First-principles data

SiHTe in C2/m
functional: r2SCAN+rVV10 shifted to the HSE06 gap
refractive index at 589 nm for light polarized at 16° to a: 2.07
refractive index at 589 nm at 23° to the c axis: 2.55
index of refraction along b at a wavelength of 589 nm: 2.83

CuK2F5 in P4/mmm
functional: r²SCAN
average volume per atom: 16.3 Å3/atom

CrPuB2O6 in R-3
functional: r2SCAN+U
magnitude of m_s(Cr) with SOC: 2.50 μ_B
magnitude of m_s(Pu) with SOC: 4.34 μ_B
total m_s (with SOC): 7.88 μB per formula unit

InNi4Sr2Sb3 in P-4m2
functional: r²SCAN
In quadrupolar coupling constant C_Q (absolute value): 178 MHz
highest zero-field quadrupole resonance frequency of the In nuclei: 29.7 MHz

AuMnTe2 in P21/m
functional: r2SCAN+rVV10
maximum spin moment within an atomic sphere: 4.03 μ_B

Zn10Ag2Y in Fmmm
functional: r²SCAN
unscreened Drude plasma energy: 5.79 eV
minimum unscreened ħω_p over polarizations: 5.41 eV
lowest plasmon energy: 11.55 eV
−ε′/ε″ (633 nm): 0.48
total solar absorptance of an opaque surface: 28 %
T_vis of a 10 nm film: 21 %

Cs4Cd3F10 in I4/mmm
functional: r²SCAN
computed bandgap: 4.37 eV

CuNi4 in I4/m
functional: r²SCAN
shear modulus G: 93.8 GPa
E-modulus: 245 GPa
Poisson's ratio (μ): 0.30
crystallographic density D_x: 9.28 g/cc
inverse volume compressibility: 207 GPa
elastic anisotropy (universal index): 0.97